Computed values

Compound & Symmetry & Case & Functional & Remark & Result \\
\hline
hydroxylated monoclinic HfO2(001), with 7.6 bridging OH per nm² & - & band of the O-H stretch of hydrogen-bonded OH bonded to two Hf (one mode per cell) at the reacting site after the step O-H* + O-MoO2Cl* → (O)2MoO2* + HCl (earlier: MoO2Cl2 binds at O-H and loses Cl as HCl), 1.1 nm² cell & DFT (PBEsol) & the product may have lower forms & average interatomic distance in the bonds that stretch 1.036 Å \\
gas-phase reaction Hf(MeCp)2(CH3)2 + SiF(OH)(OSiH3)2 → Hf(OSiF(OSiH3)2)(MeCp)(CH3)2 + MeCpH & - & second reactant: a molecular model of a silanol beside a fluoride; surface modeled: silica; MeCpH: 1-methylcyclopentadiene & ωB97X-D3(BJ) & - & length of the newly formed Hf–O bond in the first product 1.97 Å; Mayer bond order between the newly bonded Hf and O atoms in the first product 0.87; Hirshfeld charge of Hf in the first product 0.68 e; H–C internuclear separation for the new bond in the second-listed product 1.11 Å; Mayer bond order (MBO) of the newly formed H–C bond in the second product 0.92 \\
lone Au adatom on stepped Zr(0001) at the B step (triangular microfacet) & - & - & transition-state theory on PBEsol & the same calculation in r2SCAN+rVV10 missed its lab check on barriers & rate constant k(25 °C) per path for terrace hops 2.2e+10 s⁻¹; rate constant k(100 °C) per path for terrace hops 5.1e+10 s⁻¹ \\
silicon & - & gold–bismuth complex (Au_Si–Bi_Si), charge -1, spin 1/2, about C1 symmetry, nucleus: Si with 3 Si at 2.32 to 2.36 Å and 1 Au at 2.38 Å, with the most spin & hybrid DFT (HSE06) & the isotropic part lacks core polarization & weakest principal silicon-29 hyperfine coupling -83.5 MHz; intermediate-magnitude principal value of the ²⁹Si hyperfine tensor -85.0 MHz; ²⁹Si principal hyperfine coupling constant of largest magnitude -158 MHz \\
Al(CH3CH(CH2)CH3)2Cp adsorbed on Al-terminated D023-ZrAl3(110) & - & - & optB88-vdW//rev-vdW-DF2 & the same calculation in rev-vdW-DF2 missed its lab check; some starts fell apart, so it may be short-lived & formation energy referenced to the free CpAl(CH3CH(CH2)CH3)2 molecule -1.41 eV; E_f [reference phases: Al(s), CH4(g), H2(g)] 9.25 eV \\
initially adsorbate-free Al(110) slab with Br added at an areal density of 4.4 nm⁻² & - & recoil ejection of Br from the surface, outermost Br atom with 1 Br-Al bond to the surface, recoil along the outward surface normal, 0.90 nm² cell, 0 K & RPBE on r2SCAN geometries & the same calculation in r2SCAN missed its lab check on differences between elements' cohesive energies & neutral Br removal energy at frozen geometry 2.88 eV \\
4H-silicon carbide & - & molybdenum dopant on a silicon site (Mo_Si), 4H polytype, charge +1, spin 1/2, on the quasi-cubic site of Si, about Cs symmetry, nucleus: Si with 4 C at 1.87 to 1.90 Å, 3.08 Å from the atom with the most spin, mean of 2 alike & r2SCAN on HSE06 geometries & - & Voronoi atomic spin population ρ 0.015 electrons \\
single Cl atom adsorbed on Rh(111) & - & - & transition-state theory on RPBE with PBEsol's prefactor & the same calculation in r2SCAN+rVV10 missed its lab check on barriers & site-to-site jump frequency per path along the easiest direction at 25 °C 3.5e+10 s⁻¹; site-to-site jump frequency per path along the easiest direction at 100 °C 8.8e+10 s⁻¹ \\
[Co(SO4)(OH)(H2O)4] species in an aqueous medium & - & octahedral, singlet, ligand bound by 1 sulfuryl O; ligand, in any protonation state: sulfate & ωB97M-V/SMD//B3LYP-D4 with no outer waters & - & Wiberg bond order of the Co–O bond to the ligand's sulfuryl group 0.41; Wiberg bond index (WBI) between Co and the hydroxo ligand 0.59; min. Co–O(aqua) Wiberg bond order (WBO) 0.26; max Wiberg BO for Co–aqua bonds 0.36 \\
subsurface N interstitial at the Si-terminated (112) surface of tetragonal WSi2 & - & 4.8 N/nm² adlayer (4 per cell), weakest-bound atom placed in its most stable position 2.15 to 4.3 Å beneath the surface, all others adsorbed & RPBE on rescaled rev-vdW-DF2 geometries & the same calculation in rev-vdW-DF2 missed its lab check on pure metals & energy relative to adsorbed N 3.08 eV \\
fluorinated α-Al2O3(0001) with 10.2 F/nm² & - & reaction Al* + 3 F* + 2 CH3COOH(g) → Al vacancy + AlF(CH3COO)2(g) + 2 HF(g) at a top Al atom (originally bonded to 3 F and 3 O), with surface reconstruction, 1.37 nm² surface cell & RPBE//r2SCAN+rVV10 & r2SCAN+rVV10 missed its lab check on which materials etch; the surface has many rebuilt forms, and lower ones may exist & energy change of the overall reaction per etched atom 2.70 eV \\
2H-molybdenum disulfide & - & fluorine–nitrogen complex (F_S–N_S), 2H polytype, at the measured lattice, charge 0, C3v symmetry, atom: the defect's N, with 3 Mo and 1 F as neighbours & DFT (r2SCAN) & - & Einstein wavenumber ν̃_E in the stiffest direction with the remaining atoms held fixed 589 1/cm; Einstein wavenumber along the intermediate principal axis (all other atoms fixed) 585 1/cm; single-atom vibrational frequency in the softest direction with all other atoms frozen 563 1/cm \\
α-cristobalite SiO2(101) with 4.9 single silanols per nm² & - & Mo atom (in C4H13MoN2O; bonded to 2 N and O, and to O of the surface) of the adsorbed product of the step O-Mo(NMe2)3* + H2O → O-Mo(NMe2)2(OH)* + HNMe2 (earlier: Mo(NMe2)4 binds at O-H and loses NMe2 as HNMe2), coverage 0.61 per nm² & HSE06 ΔSCF on r2SCAN+rVV10 geometries & its lab check passed, but had no case like this; not fully relaxed in its magnetic state; its calibration, in a metal, may not carry over; the product may have lower forms; less sure for a transition metal in a compound & Mo 3d5/2 core ionization energy (relative to the vacuum level of the surface with no adsorbate, calibrated using one experimental peak) 235.64 eV \\
ordered Ga0.75Al0.25P & P-43m, cubic & platinum dopant on an aluminum site (Pt_Al), ordered alloy, chemical potentials referenced to the elemental phases & r2SCAN with HSE06 band edges & a lower state may be missing; not checked against measurements & defect formation energy with EF halfway between the VBM and CBM 2.27 eV; favored charge state for the Fermi level at the gap center -1 e \\
the reaction N2H4* → 2 NH2* on Mo(321) precovered with 7.2 Cl per nm² & - & 1.11 nm² cell & r2SCAN+rVV10//rev-vdW-DF2 & the same calculation in rev-vdW-DF2 missed its lab check on clean surfaces' barriers; any barrier to entering the layer is left out & apparent activation energy relative to the gas-phase reactant -1.30 eV \\
In(CH2)(CH3)2 + NH3 abstraction channel of the gas-phase In(CH3)3 + NH2 reaction & - & - & ωB97M-V//ωB97X-D3(BJ) & - & κ_Eckart (highest TS, 100 °C) 5.1; κ_Eckart (highest TS, 200 °C) 2.8; κ_Eckart (highest TS, 300 °C) 2; κ_Eckart (highest TS, 400 °C) 1.7 \\